DFT results

compound, space group, functional, shortest distance from Te to its first shell of neighbours [Å], longest distance from Te to its first shell of neighbours [Å]
Hg3ZnTe4, Pm, r²SCAN, 2.660, 2.870